According to HISS, nitrogen replacing oxygen (N<sub>O</sub>) in beta-Ga<sub>2</sub>O<sub>3</sub> (C2/m) (O site with Ga coordination number 4 and average bond distance 2.01 Å, supercell moment 1 μB for charge 0, 0 μB for charge -1, metastable atomic arrangement for charge 0) has a mass-weighted displacement ΔQ between the charge states (0/-1) of 3.36 amu^½ Å and a largest displacement of an atom between the charge states (0/-1) of 0.26 Å.